Formula  System  Method  Remark  Result
C on Ga's site with added H near the interface of Al2O3 on cation-terminated In0.5Ga0.5As(001)  2.9 Å into the In0.5Ga0.5As from interface 1, the upper cation-terminated (001) face of In0.5Ga0.5As against Al2O3  hybrid DFT (HSE06)  one site in one model; this method missed its lab check  isotropic As-75 hyperfine coupling of the atom with the most spin (charge state -1) 685.5 MHz
C DB (three Si back bonds) with the DB atom replaced by As near the interface of SiO$_2$ on the (0001) and (000-1) faces of 4H-SiC  1.0 Å into the 4H-SiC from interface 2, the C face, (000-1), of 4H-SiC against SiO2  hybrid DFT (HSE06)  one site in one model; this method missed its lab check  isotropic As-75 hyperfine coupling of the atom with the most spin (charge state +1) -16.5 MHz